formula, symmetry, theory, remark, net moment [μB per atom]
CrCo3I8, "Cc, No. 9", r²SCAN+U+rVV10, -, 0.00
Cu3TaBa2P4, "P42/nnm, No. 134", r²SCAN, -, 0.00
AgCs2Sb, "Cmcm, No. 63", r²SCAN, -, 0.00
NiMnBaP2, "P4/nmm, No. 129", r²SCAN, -, 0.00
NiCs2Sb2, "I4/mmm, No. 139", r²SCAN, the magnetic order is undecided, 0.03
K2Zn3SiAs4, C222, r²SCAN+rVV10, -, 0.00
Ruddlesden-Popper ZrBa2S4, -, r²SCANh, -, 0.00
ZnCo2Fe2, "R-3m, No. 166", r²SCAN, -, 1.77
MnTi2Si2, "P4/mbm, No. 127", r²SCAN, -, 0.43
Pd3La2Si5, "Ibam, No. 72", r²SCAN, -, 0.00
KAuS2, Cmcm, r²SCAN, -, 0.00
BaMnAs2, Cmcm, r²SCAN, -, 0.00
Na3MoO3F3, R3, r²SCAN, -, 0.00
FeNiRbF7, "P4mm, No. 99", r²SCAN, -, 0.00
Rh2ScP, "Pnma, No. 62", GGA-PBE, -, 0.00
Fe4MnKRbO9, "Cmcm, No. 63", r²SCAN+U, -, 0.00
W2TaCuS6, "P63/mcm, No. 193", r²SCAN+rVV10, -, 0.00
pyrochroite manganese dihydroxide, "P-3m1, No. 164", r²SCAN+U+rVV10, -, 0.00
FeLiCl3, "Fddd, No. 70", r²SCAN+rVV10, -, 0.00
Ra3AsAtI2, "Pmmm, No. 47", r²SCAN, -, 0.00
HgMgK2As2, "Ibam, No. 72", HSEsol, -, 0.00
Mn3K2Te4, "Ibam, No. 72", r²SCAN, -, 0.00
Au2KSbP2, "C2/c, No. 15", r²SCAN+rVV10, -, 0.00
MnNa2CsS4, "I-42m, No. 121", GGA-PBE, -, 0.00
Rh4Lu3Ge4, "Immm, No. 71", r²SCAN, -, 0.00
TlSbSe2, "P4/mmm, No. 123", r²SCAN+rVV10, -, 0.00
CuLiF2, "R-3m, No. 166", r²SCAN, -, 0.00
half-Heusler NiTmSb, -, r²SCAN, 4f moments left out, 0.00
MoNa2O3, "C2/m, No. 12", r²SCAN, -, 0.00
Al2Ba, "P6/mmm, No. 191", r²SCAN, -, 0.00
SnHgTl2S4, "I-42m, No. 121", HSEsol, -, 0.00
TiCa2GeO6, "P21/c, No. 14", HSE, -, 0.00